Q: What does PBE0-D3(BJ)//ωB97X-D3(BJ) give for the gas-phase dissociative ionization e⁻ + CF3CH=CHF → CHFCHCF2⁺ + F + 2 e⁻ (parent molecule: (E)-1,3,3,3-tetrafluoropropene)?
A: The Eth (thermochemical, 0 K) is 12.35 eV.

Task: estimate the ωB97M-V//ωB97X-D3(BJ) result for SbF⁻ formation by electron attachment to gas-phase SbF2 with loss of a neutral fluorine atom (remark: not checked against measurements).
Answer: Eth (thermochemical, 0 K) 3.19 eV

Task: estimate the B2GP-PLYP-D3(BJ)//ωB97X-D3(BJ) result for CF3CF2CHF⁻ formation by electron attachment to gas-phase CF3CF2CHF2 with loss of a neutral fluorine atom (parent molecule: 1,1,1,2,2,3,3-heptafluoropropane) (remark: not checked against measurements).
Answer: Eth (thermochemical, 0 K) 3.22 eV

Task: estimate the ωB97M-V//ωB97X-D3(BJ) result for Cl⁻ production by DEA to gas-phase CoClBr2 with CoBr2 as the neutral fragment (remark: not checked against measurements).
Answer: Eth (thermochemical, 0 K) -1.94 eV

Task: estimate the ωB97M-V//ωB97X-D3(BJ) result for the gas-phase dissociative ionization e⁻ + Ru(PhEt) → Ru⁺ + PhEt + 2 e⁻ (PhEt: ethylbenzene) (remark: not checked against measurements; an atom's spin-orbit lowering may be too small).
Answer: Eth (thermochemical, 0 K) 8.82 eV

Q: What does PBE0-D3(BJ)//ωB97X-D3(BJ) give for the gas-phase electron–FeCl2(CO)2 collision process yielding the FeCl(CO)2⁺ fragment ion, a neutral Cl atom and 2 free electrons (remark: not checked against measurements)?
A: The Eth (thermochemical, 0 K) is 11.15 eV.

Task: estimate the CCSD(T)//ωB97X-D3(BJ) result for the gas-phase dissociative ionization e⁻ + SiBr2I2 → SiBr2I + I⁺ + 2 e⁻ (remark: not checked against measurements).
Answer: Eth (thermochemical, 0 K) 13.12 eV

Task: estimate the r2SCAN-D4//ωB97X-D3(BJ) result for the gas-phase dissociative electron attachment e⁻ + SiH3(OSiMe3) → SiH2(OSiMe3) + H⁻ (remark: not checked against measurements).
Answer: Eth (thermochemical, 0 K) 3.06 eV